Computed values

Crystal; Space group; Functional; Remark; Electron band mass [m_e]
Al5P3As2; I-4m2; PBEsol; doubtful; 0.36
Au4S4I3Br; P1, #1; r²SCAN+D3(BJ); -; 0.87